baddeleyite-type HfO2, Os_Hf center, charge -1, spin 1/2, about C1 symmetry, nucleus: Os with 6 O at 2.01 to 2.21 Å, part of the defect and with the most spin / r2SCAN on HSE06 geometries (remark: transition-metal guests' couplings missed their lab check; the orbital term is left out, and may be large; the isotropic part lacks core polarization; in a test radical the isotropic part was over 25% off the all-electron value) / dipolar hyperfine coupling constant T of ¹⁸⁹Os (A_∥ = A_iso + 2T): 51.3 MHz